compound  space group  system  method  remark  isotropic hyperfine coupling constant of ⁶⁷Zn [MHz]  axial hyperfine parameter b(⁶⁷Zn) (where A∥ = a + 2b) [MHz]
zincite (zinc oxide)  -  vacancy on the oxygen sublattice, charge +1, spin 1/2, about C3v symmetry, nucleus: Zn with 4 O at 1.96 to 2.00 Å, 3.17 Å from the atom with the most spin, mean of 6 alike  DD-PBE0 on HSE06 geometries  this charge is never the stable one; the isotropic part lacks core polarization  2.57  0.25
IGZO  P2/m  complex of a vacancy on the gallium sublattice and indium-site tungsten, Ga and Zn ordered in rows, charge +1, spin 1/2, on the In site with 6 O at a mean 2.19 Å, about C1 symmetry, nucleus: Zn with 4 O at 1.94 to 2.00 Å, 1.97 Å from the atom with the most spin  PBEsol on HSE06 geometries  not fully relaxed; the isotropic part lacks core polarization  -14.7  -2.52